r²SCAN run on CoIrFe4Ge2 (P-4m2) finished: DOS near EF (about ±0.4 eV) = 0.557 states/eV per atom, electron spin polarization in an energy window around EF = -27.87 %, highest spin moment of any atom = 2.938 μ_B
HSE06 run on In (I4/mmm), Ni substituting for In, 1 in 32 finished: energy of substitution = 0.48 eV
PET-OMAD-S (machine-learned potential) run on Cs2TcBr4I2 (I4/mmm), (100) surface, 7.8 Å film finished: surface energy = 0.10 J/m^2
r²SCAN run on TiNb2C3 (C2/m) finished: atomic volume = 10.9 Å3/atom
r²SCAN run on Zr2Hf3N5 (Cm), neutral Vac_{N} (site 3 of 5), 30-atom cell, from the pure elements finished: energy of formation = 3.73 eV
HSE06 run on AlCuNiIr, (110)-oriented slab, about 8 Å thick, with Pt for the outermost Al finished: calculated energy band gap = 0.00 eV
HSE12 run on Y3Ni2CuAl3, (10-10) film, about 12 Å thick (on the ordered crystal's own axes), with La for the outermost Y finished: calculated energy band gap = 0.00 eV
HSE06+D3(BJ) run on SnTaHfSe6 (Cm), neutral H_{i}, 27-atom cell finished: DOS near EF (about ±0.4 eV) = 0.157 states/eV per atom
PBEsol run on Ga3Al2AsP3Sb (C2) finished: mixing enthalpy with respect to Imm2 Ga3Al2P4Sb and Imm2 Ga3Al2As4Sb = 2.645 meV per atom
HSE06 run on RuY3Ba (Pmma), (001) surface, 13.3 Å film (remark: doubtful: it includes the strain energy of another functional's geometry) finished: surface energy = 0.55 J/m^2
r²SCAN run on Ni4HfP2 (P4_2/mnm) finished: unit-cell edge length a = 6.871 Å, lattice parameter c = 3.532 Å
HSE06 run on SnTiZrS6, 2D sheet finished: VBM depth below vacuum = 7.01 eV
PBEsol run on LiAg3Bi4Zr2O8Se4 (C222) (remark: doubtful) finished: hole effective mass mh* harmonically averaged over directions = 0.559 m₀
r²SCAN run on Al2AgMn (P4/mmm) finished: DOS near EF (about ±0.2 eV) = 0.367 states/eV per atom, mean Fermi speed = 6.335 10⁵ m/s, electron spin polarization in an energy window around EF = -12.66 %, highest spin moment of any atom = 3.102 μ_B
r²SCAN run on La2IrPt3Si4 (P-4m2), Pd substituting for Pt (4-fold site), 1 in 12 finished: energy of substitution = 0.41 eV
PET-OMat-S (machine-learned potential) run on In5Cl3I2 (C2/m), (010) surface, 4.8 Å film finished: surface energy = 0.05 J/m^2
r²SCAN run on Ir13Fe3 (Amm2), neutral Fe_{Ir} (site 3 of 7), 32-atom cell finished: mean outward NN displacement Δr around the defect = -0.005 Å, maximum host-atom displacement = 0.024 Å
r²SCAN run on W6V5Ta, (001)-oriented slab, about 13 Å thick ({110} on the underlying cubic axes) finished: work function Φ = 4.88 eV
MS0 run on GaNi5Se2 (I4/mmm) (remark: doubtful: it includes the strain energy of another functional's geometry) finished: formation enthalpy = -0.35 eV per atom
MS-B86bl run on Ni2CoMo3Si3 (Imm2), (010) surface, 4.0 Å film finished: work function Φ = 4.54 eV
HSE06 run on CoFCl, 2D sheet finished: calculated widest DOS gap near the Fermi level EF = 3.540 eV, calculated highest occupied to lowest unoccupied eigenvalue gap = 3.540 eV, highest spin moment of any atom = 2.694 μ_B
PET-OMat-S (machine-learned potential) run on α-elemental boron, Ni_{B} (7-fold site), 1 in 48 finished: energy of substitution = 1.39 eV
MGGAC run on WMo3Se8 (P-6m2), Sb substituting for W, 1 in 4 finished: calculated highest occupied to lowest unoccupied eigenvalue gap = 0.000 eV
PBEsol run on Sc2SbTe (P4/mmm), S_{Te}, 1 in 8 finished: energy of substitution = -1.43 eV
MACE-MPA-0 (machine-learned potential) run on Zr5Sc3Fe2Co6 (C2) finished: polycrystalline shear modulus in the Voigt-Reuss-Hill approximation = 50.34 GPa, polycrystalline Young's modulus (Hill) = 133.0 GPa, maximum zone-centre vibrational frequency of the computational cell = 231.6 1/cm, mixing enthalpy with respect to I4/mmm Sc4FeCo3 and I4/mmm Zr4FeCo3 = -27.63 meV per atom, Poisson's ratio (Voigt–Reuss–Hill average) = 0.321, polycrystalline longitudinal sound velocity = 5.253 km s⁻¹
rMS-RPBEl run on Co3Ru3Mo2 (P-6m2), neutral Vac_{Co}, 24-atom cell, from the pure elements (remark: doubtful: it includes the strain energy of another functional's geometry) finished: energy of formation = 2.44 eV
r2SCAN+D3(BJ)-ATM run on Zn3Mg2S4Te (Cm), neutral Vac_{Mg} (3-fold site), 30-atom cell, from the pure elements finished: energy of formation = 4.71 eV
r²SCAN run on GeSi13 (R3), neutral H interstitial, 28-atom cell finished: maximum host-atom displacement = 0.469 Å
EV93 run on MoMgF6 (C2/m) finished: highest spin moment of any atom = 1.760 μ_B
r²SCAN run on Cu2ScYO4 (P-3m1), Zn_{Cu}, 1 in 8 (remark: doubtful: it includes the strain energy of another functional's geometry) finished: energy of substitution = 0.96 eV
r²SCAN run on delafossite CuInO2 (R-3m), Hf substituting for In, 1 in 7 finished: calculated widest DOS gap near the Fermi level EF = 0.713 eV, calculated highest occupied to lowest unoccupied eigenvalue gap = 0.000 eV
PBEsol run on PbBiRu (Fdd2) finished: calculated energy band gap = 0.00 eV